Computed values

Compound & Symmetry & Case & Functional & Remark & Result \\
\hline
rhombohedral lithium niobate & R3c & rhodium-for-niobium substitution (Rh$_{\mathrm{Nb}}$) & r²SCAN & the spin is unsure; a lower state may be missing & unpaired-electron count n$_{unp}$ at a net charge of -3 1; local magnetic moment on the Rh atom in charge state -3, within its PAW sphere 0.39 μB \\
MgZn7Se8 & F-43m & Pb on Mg's site, an ordered alloy & r²SCAN & - & unpaired-electron count n$_{unp}$ at a net charge of +2 0.0; unpaired-electron count n$_{unp}$ at a net charge of +1 1; unpaired-electron count n$_{unp}$ at a net charge of 0 0.0; local magnetic moment on the Pb atom in charge state +1, within its PAW sphere 0.10 μB \\
orthorhombic silicon carbodiimide nitride (Si$_{2}$CN$_{4}$) & Aea2 & sodium-for-silicon substitution (Na$_{\mathrm{Si}}$) & r²SCAN & - & unpaired-electron count n$_{unp}$ at a net charge of +3 0.0; unpaired-electron count n$_{unp}$ at a net charge of 0 1; unpaired-electron count n$_{unp}$ at a net charge of -1 0.0; unpaired-electron count n$_{unp}$ at a net charge of -2 1; unpaired-electron count n$_{unp}$ at a net charge of -3 0.0; local magnetic moment on the Na atom in charge state 0, within its PAW sphere 0.00 μB \\
cubic ordered Mg$_{0.75}$Cd$_{0.25}$Te & P-43m & tungsten-for-magnesium substitution (W$_{\mathrm{Mg}}$), alloy with an ordered atomic arrangement & r2SCAN+rVV10 & the spin is unsure & unpaired-electron count n$_{unp}$ at a net charge of +2 2; unpaired-electron count n$_{unp}$ at a net charge of +1 3; unpaired-electron count n$_{unp}$ at a net charge of -1 5; local magnetic moment on the W atom in charge state +2, within its PAW sphere 1.67 μB; local magnetic moment on the W atom in charge state +1, within its PAW sphere 2.41 μB; local magnetic moment on the W atom in charge state -1, within its PAW sphere 3.48 μB \\
bromellite (beryllium oxide) & - & niobium-for-beryllium substitution (Nb$_{\mathrm{Be}}$) & r²SCAN & the spin is unsure & unpaired-electron count n$_{unp}$ at a net charge of -4 1; local magnetic moment on the Nb atom in charge state +2, within its PAW sphere 0.77 μB; local magnetic moment on the Nb atom in charge state +1, within its PAW sphere 1.50 μB; local magnetic moment on the Nb atom in charge state -2, within its PAW sphere 0.57 μB; local magnetic moment on the Nb atom in charge state -4, within its PAW sphere 0.52 μB \\
orthorhombic tantalum(V) nitride (Ta$_{3}$N$_{5}$) & Cmcm & iridium-for-tantalum substitution (Ir$_{\mathrm{Ta}}$), 8f site, 6-fold N coordination, ⟨d⟩ = 2.09 Å & r²SCAN & the spin is unsure & unpaired-electron count n$_{unp}$ at a net charge of +6 0.0; unpaired-electron count n$_{unp}$ at a net charge of +5 1; unpaired-electron count n$_{unp}$ at a net charge of +4 2; unpaired-electron count n$_{unp}$ at a net charge of +3 1; unpaired-electron count n$_{unp}$ at a net charge of -1 1; unpaired-electron count n$_{unp}$ at a net charge of -2 0.0 \\
HfZrO4 & P-1 & Ce on Zr's site, an ordered alloy & r²SCAN & - & unpaired-electron count n$_{unp}$ at a net charge of 0 0.0; unpaired-electron count n$_{unp}$ at a net charge of -1 1; local magnetic moment on the Ce atom in charge state -1, within its PAW sphere 0.90 μB \\
cubic ordered In$_{0.25}$Al$_{0.75}$P & P-43m & nitrogen interstitial (N$_{\mathrm{i}}$), alloy with an ordered atomic arrangement & r²SCAN & the spin is unsure; a lower state may be missing & unpaired-electron count n$_{unp}$ at a net charge of +2 1; unpaired-electron count n$_{unp}$ at a net charge of +1 0.0; unpaired-electron count n$_{unp}$ at a net charge of 0 1; unpaired-electron count n$_{unp}$ at a net charge of -1 0.0; local magnetic moment on the N atom in charge state +2, within its PAW sphere 0.24 μB; local magnetic moment on the N atom in charge state 0, within its PAW sphere 0.09 μB \\
monoclinic arsenic triselenide (As$_{2}$Se$_{3}$) & C2/m & silver-for-arsenic substitution (Ag$_{\mathrm{As}}$), Wyckoff letter i, multiplicity 4, bonded to 6 Se, mean bond length 2.68 Å & r2SCAN+rVV10 & the spin is unsure & unpaired-electron count n$_{unp}$ at a net charge of -1 1; unpaired-electron count n$_{unp}$ at a net charge of -2 0.0; unpaired-electron count n$_{unp}$ at a net charge of -4 0.0; local magnetic moment on the Ag atom in charge state -1, within its PAW sphere 0.15 μB \\
3R-molybdenum disulfide & R3m & palladium interstitial (Pd$_{\mathrm{i}}$) & r2SCAN+rVV10 & a lower state may be missing; the spin is unsure & unpaired-electron count n$_{unp}$ at a net charge of +1 1; unpaired-electron count n$_{unp}$ at a net charge of 0 0.0; local magnetic moment on the Pd atom in charge state +1, within its PAW sphere 0.21 μB \\
monoclinic ordered Ga$_{0.125}$Al$_{0.875}$N & Cm & niobium-for-gallium substitution (Nb$_{\mathrm{Ga}}$), alloy with an ordered atomic arrangement & r²SCAN & the spin is unsure & unpaired-electron count n$_{unp}$ at a net charge of +2 0.0; unpaired-electron count n$_{unp}$ at a net charge of +1 1; unpaired-electron count n$_{unp}$ at a net charge of 0 2; unpaired-electron count n$_{unp}$ at a net charge of -1 3; local magnetic moment on the Nb atom in charge state +1, within its PAW sphere 0.71 μB; local magnetic moment on the Nb atom in charge state 0, within its PAW sphere 1.34 μB \\
zinc-blende ZnSe & F-43m & B on Se's site & r²SCAN & the spin is unsure & unpaired-electron count n$_{unp}$ at a net charge of +3 0.0 \\
cubic ordered AlSb$_{0.125}$As$_{0.875}$ & F-43m & tungsten interstitial (W$_{\mathrm{i}}$), alloy with an ordered atomic arrangement & r²SCAN & the spin is unsure; a lower state may be missing & unpaired-electron count n$_{unp}$ at a net charge of +2 2; unpaired-electron count n$_{unp}$ at a net charge of +1 1; unpaired-electron count n$_{unp}$ at a net charge of 0 0.0; local magnetic moment on the W atom in charge state +2, within its PAW sphere 1.34 μB; local magnetic moment on the W atom in charge state +1, within its PAW sphere 0.66 μB \\
triclinic ordered GeSe$_{0.75}$S$_{0.25}$ & P-1 & tin-for-selenium substitution (Sn$_{\mathrm{Se}}$), chemically ordered alloy, 2i site, 3 Ge neighbors, mean bond length 2.57 Å & r2SCAN+rVV10 & - & unpaired-electron count n$_{unp}$ at a net charge of +4 0.0; unpaired-electron count n$_{unp}$ at a net charge of +2 0.0; unpaired-electron count n$_{unp}$ at a net charge of 0 0.0 \\
cubic ordered Ga$_{0.875}$Al$_{0.125}$As & F-43m & lead-for-aluminum substitution (Pb$_{\mathrm{Al}}$), alloy with an ordered atomic arrangement & r²SCAN & - & unpaired-electron count n$_{unp}$ at a net charge of +1 0.0; unpaired-electron count n$_{unp}$ at a net charge of 0 1; local magnetic moment on the Pb atom in charge state 0, within its PAW sphere 0.09 μB \\